Simulation summary

At the r²SCAN+rVV10+SOC level, Ge-for-Sn substitution in suspended single-layer SnS with puckered (phosphorene-like) structure (remark: an unsure charge correction; such values missed their lab check) shows an E(0/+2) - E$_{VBM}$ of -0.25 eV, an E$_{CBM}$ - E(0/+2) of 2.04 eV and a Fermi-level position of the +2/0 charge-state transition, with the vacuum level as zero of -5.21 eV.
At the ωB97M-V without VV10//ωB97X-D3(BJ) level, gaseous ZrF4(NMe3) (name: tetrafluoro(trimethylamine)zirconium) shows a permanent dipole moment of 5.55 D.
At the r²SCAN level, an O atom (bonded to 1 In and 2 Ga at 1.91 to 2.28 Å) in amorphous form of InGaZnO$_{4}$ (defect-free, quenched sample 8) (remark: such values missed their lab check; a learned potential made the glass) shows a C_Q (e²qQ/h) of ¹⁷O of -4.28 MHz and a η$_{Q}$ of 0.77.
At the LC-ωPBE-D3(BJ)/SMD//B3LYP-D4 with no outer waters level, the aqueous conversion of [Si(C7H4O3)(OH)3]⁻ (trigonal bipyramidal, singlet, ligand bound by 1 carboxyl O and 1 phenolic O) to [Si(C7H5O3)(OH)4]⁻ (trigonal bipyramidal, singlet, ligand bound by 1 phenolic O, protonated at carboxyl O) (balanced by liquid water; ligand, in any protonation state: salicylate) (remark: not checked against measurements) shows a standard Gibbs energy difference (products − reactants) at 25 °C of 33.5 kJ/mol.
At the ωB97M(2)//PBE0-D3(BJ) level, the gas-phase reaction AlHMe2 → AlMe2 + H (remark: not checked against measurements) shows a BDE at 298 K of 358.3 kJ/mol.
According to LAK on r²SCAN geometries, an O atom (bonded to 4 In; 2.92 Å from the defect) (the lower in coupling of 2 such) at an O vacancy holding two H (charge +2; as one H on metal and a hydroxyl; the missing O was bonded to 3 In; nearest metals In at 1.8 Å, In at 2.2 Å, In at 2.3 Å, In at 3.7 Å and In at 3.7 Å) in amorphous In-Ga-O with In:Ga = 3:1 (remark: such values missed their lab check; a learned potential made the glass) has a C_Q (e²qQ/h) of ¹⁷O of 3.15 MHz.
At the r²SCAN level, a Ga atom (bonded to 5 O; 2.91 Å from the defect) at an O vacancy holding one H (charge -1; as H on metal; the missing O was bonded to 3 Ga; nearest metals Ga at 1.3 Å, Ga at 1.6 Å, Ga at 2.6 Å, Ga at 3.5 Å and Ga at 3.5 Å) in amorphous form of Ga$_{2}$O$_{3}$ (remark: such values missed their lab check; a learned potential made the glass; metals trap two of the electrons, and in HSE06 such forms are almost never as stable as charge +1) shows a C_Q (e²qQ/h) of ⁷¹Ga of 19.8 MHz and a η$_{Q}$ of 0.41.
According to rev-vdW-DF2, surface-bound Cu(c-CH$_{2}$CH$_{2}$CHCHCH$_{2}$CHCHCH) on Cu (111) has a minimum Cu(ads)-Cu(surf) bond distance of 2.43 Å, a d$_{max}$(Cu-C) within the adsorbate of 2.35 Å and a r$_{max}$(C–C), adsorbate-internal bonds of 1.54 Å.
According to ωB97M-V//ωB97X-D3(BJ), the gas-phase dissociative ionization e⁻ + HfCl4(CO) → HfCl3(CO)⁺ + Cl + 2 e⁻ (remark: not checked against measurements) has a reaction threshold energy from thermochemistry at 0 K of 11.84 eV.
According to transition-state theory on r²SCAN+rVV10, the reaction Ti-O + H2O → Ti-OH + H-O of one molecule with one Ti-O bond in amorphous TiSi$_{2}$O$_{6}$ network (at one 1.75 Å bond picked for a low transition state, with the attacked Ti bonded to 4 O, and the leaving O to 2 Ti at an angle of 99° to the bond) (remark: not checked against measurements; a learned potential made the glass; other bonds change too; the search is unsure in glasses with a metal; the attacked bond doesn't fully break; counted from a lower form of the glass; no tunnelling or back reaction) has a reaction rate per bond at 400 °C in equilibrium with a gas reservoir at 1 bar (log10 of the value in s⁻¹) of 6.3 and a reaction rate per bond at 900 °C in equilibrium with a gas reservoir at 1 bar (log10 of the value in s⁻¹) of 6.5.
At the ωB97M-V//ωB97X-D3(BJ) level, the reaction AsOI$_{2}$(g) → AsI$_{2}$(g) + O(g) (remark: not checked against measurements) shows a ΔE$_{diss}$(0 K) of 3.35 eV.
At the r²SCAN level, a defect pair of carbon at the aluminum position and carbon at the aluminum position in corundum (aluminum oxide) (charge +2) (remark: such values missed their lab check) shows an initial-state contribution to the O 1s XPS binding-energy shift from the pristine crystal, averaged over 2 atoms 1.4 Å from the defect centre of 2.76 eV, an initial-state contribution to the O 1s XPS binding-energy shift from the pristine crystal, averaged over 2 atoms 2.2 Å from the defect centre of 3.00 eV, an initial-state contribution to the O 1s XPS binding-energy shift from the pristine crystal, averaged over 2 atoms 2.8 Å from the defect centre of 2.98 eV, an initial-state contribution to the O 1s XPS binding-energy shift from the pristine crystal, averaged over 2 atoms 3.0 Å from the defect centre of -0.36 eV, an initial-state contribution to the O 1s XPS binding-energy shift from the pristine crystal, averaged over 2 atoms 3.4 Å from the defect centre of 0.43 eV and an initial-state contribution to the O 1s XPS binding-energy shift from the pristine crystal, averaged over 2 atoms 3.9 Å from the defect centre of 0.62 eV.
According to ωB97X-D3(BJ), gaseous c-C4H2F6 (name: 1,1,2,2,3,3-hexafluorocyclobutane) has a shortest C–F bond distance of 1.334 Å, a maximum bond length d$_{max}$(C–F) of 1.349 Å, a minimum bond length d$_{min}$(C–C) of 1.538 Å, a max. bond length d(C-C) of 1.564 Å and a bond length r(C-H) of 1.090 Å.
At the a collision-limit estimate on CCSD(T)//PBE0-D3(BJ) level, the gas-phase reaction GaH2(NHtBu) → GaH2 + NHtBu (remark: not checked against measurements) shows an upper limit of log10 k∞ (k∞ in s⁻¹) at 200 °C of -22.3, an upper limit of log10 k∞ (k∞ in s⁻¹) at 300 °C of -15.1 and an upper limit of log10 k∞ (k∞ in s⁻¹) at 400 °C of -10.0.
According to RPBE + defect scattering theory, hafnium at the titanium position in titanium disilicide (TiSi$_{2}$) (space group Fddd) (with a the shortest axis and c the longest) (remark: not checked against measurements) has a Tr(Δρ$_{0}$)/(3c) (c → 0) of 0.467 μΩ cm per at.%.
At the RPBE-D3//r²SCAN+rVV10 level, ZnEt2 adsorbed on Si0.5Ge0.5(100), with OH on each dimer's Si and H on its Ge, on alternate sides of the row (coverage 0.82 per nm², intact) (remark: not checked against measurements; one random arrangement of the alloy; at best metastable, as a reacted form is lower in r2SCAN+rVV10) shows an E$_{ad}$ (negative values indicate attraction to the surface) of -0.73 eV.
According to GGA-PBEsol, CsCl-type MgAu has a length of lattice vector a of 3.2582 Å. Measurements on it find a = 3.266 Å (CsCl type (B2)).
At the r²SCAN+rVV10 level, the reaction [C5H8O2]H* + RuO4 → [C5H8O2]ORuO2(OH)* at a full inhibitor layer of pivalic acid (bound by tBuCOOH + NH2* → C5H9O2* + NH3; 3.4 per nm²) on NH$_{2}$/NH-terminated amorphous Si$_{3}$N$_{4}$ (4.3 NH$_{2}$/nm², 4.3 NH/nm²) (1.16 nm² cell) (remark: not checked against measurements; its edge-sharing tetrahedra may be unusually reactive; one patch of a glass that a learned potential made; the slab has a lower form) shows a reaction energy from the separated reactants to the adsorbed products of -1.06 eV.
According to r²SCAN, the O-site N dopant in amorphous InGaZnO (In/Ga/Zn = 4/1/1) (at an O site originally bonded to In at 2.08 Å, In at 2.12 Å, In at 2.13 Å, Fermi level at the conduction band minimum, against ½N2 and ½O2) (remark: a learned potential made the glass; not checked against measurements, and a related check on crystals missed; one site in one model) has a charged-state formation energy (q = +1) of 4.90 eV.
According to rev-vdW-DF2, the reaction Ti(N(CH3)2)(NH3)* → Ti(HN(CH3)2)(NH2)* on N/Ti-terminated TiN(100) (remark: this method missed its lab check) has a transition-state energy relative to the adsorbed reactant of 1.17 eV.
According to ωB97M-V without VV10//ωB97X-D3(BJ), gaseous SiClBrI2 (name: bromochlorodiiodosilane) has a permanent dipole moment of 0.42 D.
According to transition-state theory on HSE06-D3(BJ)//r²SCAN+rVV10, the reaction Ru(chd)(CO)3 → Ru(chd)(CO)2* + CO (Ru(chd)(CO)3 = tricarbonyl(1,3-cyclohexadiene)ruthenium) on hydroxylated monoclinic ZrO2(-111), with 4.5 bridging OH per nm² (1.33 nm² cell, gas at 10 Pa) (remark: r2SCAN+rVV10 missed its lab check on sticking probabilities) has a log10 of the site-normalised net rate (s⁻¹) at 150 °C, parallel reactions not considered of -8.4, a log10 of the site-normalised net rate (s⁻¹) at 250 °C, parallel reactions not considered of -7.1, a log10 of the site-normalised net rate (s⁻¹) at 350 °C, parallel reactions not considered of -6.2 and a log10 of the site-normalised net rate (s⁻¹) at 450 °C, parallel reactions not considered of -5.5.
According to ωB97X-D3(BJ), gaseous TiCl3(StBu)⁻ (doublet, anion of: (tert-butanethiolato)trichlorotitanium) has a zero-point energy E$_{ZP}$ of 3.481 eV.
According to rev-vdW-DF2//r²SCAN+rVV10, the reaction [S]* + Mo(CO)6 → [S]Mo(CO)5* + CO at a full inhibitor layer of hexanethiol (bound by HexSH → C6H13* + S* + ½ H2; 2.6 per nm²) on bare Mo(110) surface (1.54 nm² cell) (remark: not checked against measurements; an unconfirmed saddle) has a transition-state energy referenced to the reactants at infinite separation of 0.55 eV and a barrier height measured from the adsorbed state of 1.05 eV.
At the rev-vdW-DF2 level, the dissociation of adsorbed SiF$_{4}$ into adsorbed SiF$_{3}$ and F on Ni/Si-terminated NiSi(010) (b < a < c setting) shows a stretched Si-F bond length in the TS geometry (bond breaking) of 1.71 Å, an absolute value of the transition-state imaginary frequency, frozen slab of 129 cm^-1, a net Bader charge of the adsorbate at the transition state of -0.41 e and a zero-point energy correction to the forward activation energy of -0.04 eV.
According to r²SCAN+rVV10, the reaction Si3H8(g) + H* → Si2H5* + SiH4(g) (exchange with a surface group; the molecule's Si atom gives one of its own H atoms to the leaving group, and takes the surface's) at a surface Si atom on Si(110) surface with H termination (1.25 nm² cell) has a Si-Si internuclear distance across the new bond in the optimized product structure of 2.36 Å and a r(Si-H), bond formed, in the product geometry of 1.49 Å.
According to r²SCAN, iridium (Ir) (space group Fm-3m) (in uniaxial strain normal to (110), lateral lattice held) has a true tensile stress at 1.2% strain of 8.10 GPa, a true tensile stress at 3% strain of 18.4 GPa, a true tensile stress at 6% strain of 31.2 GPa and a true tensile stress at 9% strain of 39.6 GPa.
According to r²SCAN, a boron interstitial in monoclinic hafnia (net spin 1 μB at charge 0 and 0 μB at charge -1) (remark: one charge is never the lowest (negative U); the host also self-traps holes; such energies were too low in their lab check) has a vertical luminescence energy for valence-band hole capture, initial defect charge -1 of 2.52 eV.
According to RPBE, an As dangling bond with one As, one Ga and one In back-bond near the Al$_{2}$O$_{3}$/As-terminated In$_{0.5}$Ga$_{0.5}$As(001) interface (1.3 Å into the In0.5Ga0.5As from interface 1, the upper As-terminated (001) face of In0.5Ga0.5As against Al2O3, total charge 0, reaction: As• + H2O → As-OH + H) (remark: one path at one site in one model; the released atom ends up bonded, not free; an end point may not be fully relaxed; the path dips below its start; not checked against measurements) has an energy of reaction (final minus initial state) of 1.15 eV.
According to r²SCAN+rVV10//rev-vdW-DF2, the reaction Ir(cod)* → Ir* + cod* on Al/Ir-terminated IrAl(110) (cod: 1,5-cyclooctadiene) (remark: the same calculation in rev-vdW-DF2 missed its lab check; a much lower path may exist; DFT didn't follow the whole path) has a transition-state energy relative to the adsorbed reactant of 2.60 eV.
According to DFT-LDA, rutile-type TiO$_{2}$ ((001) film strained 50% of the way to the lattice of RuO2, space group P42/mnm, the ideal rutile cell's axes a ≤ b, single domain at 0 K and fixed strain) (remark: the same calculation in r2SCAN+rVV10 missed its lab check; functionals disagree over twofold along one direction; undoped rutile TiO2 comes out much too soft) has an average static dielectric constant of 184, an out-of-plane static dielectric constant of 242, a static κ along the a axis of 155, a total (electronic + ionic) dielectric constant along b of 155 and an ε$_{c}$(0) of 242.
According to transition-state theory on rev-vdW-DF2//r²SCAN+rVV10, the reaction C6H6N* + H2O → aniline + OH* at a full inhibitor layer of aniline (bound by aniline + OH* → C6H6N* + H2O; 3.9 per nm²) on OH-terminated amorphous Ta$_{2}$O$_{5}$ (4.7 OH nm⁻²) (1.27 nm² cell, gas at 10 Pa) (remark: r2SCAN+rVV10 missed its lab check on layers' densities and losses; one patch of a glass that a learned potential made; the slab has a lower form) has an Arrhenius activation energy of the surface reaction starting from the adsorbed state at 250 °C of 0.47 eV, a log k (base 10, k in s⁻¹) for the surface reaction from the adsorbed state at 250 °C of 7.8, a log10 of the rate constant of the reverse reaction in s⁻¹ at 250 °C of 4.6, an Arrhenius activation energy of the gaseous product's desorption step, 250 °C of 1.08 eV, a lg(k$_{des}$/s⁻¹) for gaseous product desorption, T = 250 °C of 7.8 and a log10 γ (γ = reaction probability per collision) at 250 °C of -1.8.